orthorhombic Na2 O7 Sn3 (#62)
functional: r2SCAN meta-GGA
crystal density: 5.59 g/cm3
formation energy ΔEcp relative to the most competing phases: 43 meV atom⁻¹
atomisation energy per atom: 4.51 eV atom⁻¹

hexagonal Se16 Ta1 W7 (#187)
functional: r2SCAN+rVV10
bulk modulus K: 54 GPa

orthorhombic Dy2 Fe1 N3 (#71)
functional: r2SCAN meta-GGA
crystal density: 9.33 g/cm3
formation energy ΔEcp relative to the most competing phases: -49 meV atom⁻¹

triclinic Cu13 Ge2 (#2)
functional: GGA-PBEsol
atomic volume: 12 Å³ per atom

orthorhombic As1 Ga1 O1 Sr1 (#63)
functional: r2SCAN+rVV10
calculated energy gap: 0.6 eV

monoclinic Ag1 O2 Pt1 (#10)
functional: r2SCAN meta-GGA
lowest antisite pair formation energy: 1.74 eV

cubic cesium telluride (Cs₂Te) (#225), neutral vacancy on the Te sublattice (V_Te)
functional: r2SCAN+rVV10
total magnetic moment difference (cell with one vacancy minus perfect cell): 0.00 μB

trigonal Ge3 Nb1 Ti4 (#162)
functional: r2SCAN meta-GGA
crystal density: 6.37 g/cm3
formation energy ΔEcp relative to the most competing phases: 12 meV atom⁻¹
atomisation energy per atom: 5.30 eV atom⁻¹
total density of states (TDOS) at EF: 0.62 per eV per atom

orthorhombic K1 O5 Ta1 Ti1 (#62)
functional: HSEsol
atomic volume: 14 Å³ per atom

cubic thorium dodecaboride (ThB₁₂) (#225)
functional: r2SCAN meta-GGA
formation energy: -0.3 eV atom⁻¹

Ru2TiGe (Fm-3m)
functional: r2SCAN meta-GGA
shear modulus of elasticity: 133 GPa
modulus of elasticity: 339 GPa

(118)-oriented tetragonal Ir2 V1 surface (#141)
functional: r2SCAN meta-GGA
γ_surf: 2.9 J m⁻²